{"compound": "Cd5Zn3SSe7", "space_group": "#160", "method": "Stillinger-Weber (force field)", "G_VRH [GPa]": 31.16, "E_VRH [GPa]": 79.59, "C11 [GPa]": 111.7, "C12 [GPa]": 40.60, "C13 [GPa]": 33.46, "C33 [GPa]": 98.85}
{"compound": "Hf3TiAl2C2", "space_group": "#156", "system": "+1.5% biaxial strain in the (10-10) plane", "method": "PET-MAD-S 1.6 (machine-learned potential)", "ΔE vs. the undeformed cell [meV per atom]": 6.701, "direction-averaged in-plane stress σip (positive for tension) [GPa]": 4.412}
{"compound": "Ta2V3CN4", "space_group": "#139", "method": "PBEsol", "density of states within about 0.2 eV of the Fermi energy [states/eV per atom]": 0.641}
{"compound": "YSc2Al2Sb5", "space_group": "#160", "method": "PBE", "density of states within about 0.2 eV of the Fermi energy [states/eV per atom]": 0.411}